bare Mo(110) versus hydroxylated monoclinic ZrO2(-111), with 4.5 bridging OH per nm², initial uptake of MoCl5 after the inhibitor acetylacetone (enol) (100 Pa; a layer with a one-molecule gap in each cell wherever it stays), precursor at 10 Pa | transition-state theory on optB88-vdW//r2SCAN+rVV10 (no better than guessing on published processes) (remark: r2SCAN+rVV10 missed its lab check on sticking probabilities; first steps on ideal surfaces, not a film's selectivity; the limits are for a further step that takes 1 s or no time; this approach missed its lab check on selectivity; uptake on Mo(110) may be too high; uptake on ZrO2 may be too high) | lower limit of log10 r<sub>uptake</sub>(Mo(110)) − log10 r<sub>uptake</sub>(ZrO<sub>2</sub>) at 250 °C 0.0 | lower limit of log10 r<sub>uptake</sub>(Mo(110)) − log10 r<sub>uptake</sub>(ZrO<sub>2</sub>) at 400 °C 0.0 | lower limit of log10 r<sub>uptake</sub>(Mo(110)) − log10 r<sub>uptake</sub>(ZrO<sub>2</sub>) at 550 °C 0.0 | maximum log10 ratio of uptake rates, Mo(110) over ZrO<sub>2</sub>, at 250 °C (upper bound) 1.2 | maximum log10 ratio of uptake rates, Mo(110) over ZrO<sub>2</sub>, at 400 °C (upper bound) 3.3 | maximum log10 ratio of uptake rates, Mo(110) over ZrO<sub>2</sub>, at 550 °C (upper bound) 3.6